[the Bethe-Salpeter equation (on r²SCAN's bands)] BaSF [#12], gap: HSE06: BSE binding energy of the lowest singlet exciton = 1.666 eV, energy of the first bright exciton relative to the lowest singlet exciton = 1286 meV, E(first non-dark singlet) − E(S1) = 0.000 meV, energy of the lowest singlet exciton relative to the lowest triplet = 674.5 meV
[HSE06] Ca2GeO4 [#62] (remark: without LO-TO splitting): maximum zone-center phonon frequency (no LO-TO splitting) = 762 cm^-1
[r²SCAN] YSc2O4 [Cmcm]: clean-limit coherence length (r2SCAN) = 2474 nm, r2SCAN London penetration depth λL in the clean limit = 81 nm, electron–phonon coupling constant times mean square phonon energy in r2SCAN = 568 meV², Allen-Dynes logarithmic average frequency ωln calculated with the r2SCAN functional = 31.8 meV
[G0W0 with spin-orbit coupling] YAl3N4 [#8]: calculated band gap = 4.10 eV
[r²SCAN] GdNiAl (10-10) surface [#189]: surface energy per unit area = 1.48 J/m²
[r²SCAN] Nb2VC2 [C2/m], (201) surface: surface energy per unit area = 2.36 J/m²
[derived from displacements and Berry phases for the dielectric response (r²SCAN)] Ti2V2O7 [#2]: lowest IR-active phonon frequency = 151 cm^-1
[HSE06] LuZn3P3 [P63/mmc]: calculated lowest direct bandgap = 2.09 eV, calculated band gap with SOC = 0.96 eV, calculated density = 5.71 g/cm^3, energy above the convex hull of competing phases = -1 meV/atom
[r²SCAN] Ba3W2O9 [#167]: a-axis lattice thermal conductivity at 300 K (r2SCAN, phonon BTE) = 1.39 W m⁻¹ K⁻¹, lattice thermal conductivity along the b axis at 300 K (BTE, r2SCAN) = 1.39 W m⁻¹ K⁻¹, phonon thermal conductivity along the c axis at 300 K from r2SCAN Boltzmann transport calculations = 1.64 W m⁻¹ K⁻¹, phonon MFP at 50% of cumulative κL at 300 K from the Boltzmann transport equation with r2SCAN = 7.0 nm, lattice contribution to the thermal conductivity at 300 K (directional average, single isotope per element, r2SCAN + BTE) = 1.47 W m⁻¹ K⁻¹, four-phonon contribution to the total scattering rate of heat-carrying phonons at 300 K (BTE, r2SCAN) = 13.3 %
[Boltzmann equation in r²SCAN+U] Pr2NiZrO6 [#14]: relative contribution of phonon coherences to the lattice thermal conductivity at 300 K (BTE, r2SCAN+U) = 10.00 %, average frequency-normalised phonon broadening at 300 K at the r2SCAN+U level = 2.6 %
[r²SCAN] MoCr7 [#166]: heat of formation = 0.06 eV per atom
[r²SCAN] Hf3Al3C (111) surface [#227]: surface energy per unit area = 1.84 J/m²
[optB88-vdW] P2H [C2/m], window: 120 400: frequency of the most intense Raman mode in the 120–400 cm⁻¹ range = 398 cm^-1, highest Γ-point phonon frequency without LO–TO splitting = 2243 cm^-1
[r²SCAN] CaCoIO6 [#149]: calculated band gap = 2.27 eV
[r²SCAN] Ca2NiAl4Ge2 [#139]: heat of formation = -0.60 eV per atom
[r²SCAN+rVV10 with independent particles and HSE06's gap] HfH2Te [R3m], gap: HSE06, wavelength: 1550, thickness: 500: polarization anisotropy of the absorption onset = 0.14 eV, optical absorption coefficient α at 1550 nm = 0.00 per μm, photovoltaic efficiency limit for an absorber thickness of 500 nm = 15.9 %, ion-clamped dielectric constant within the independent-particle approximation (IPA) = 15.96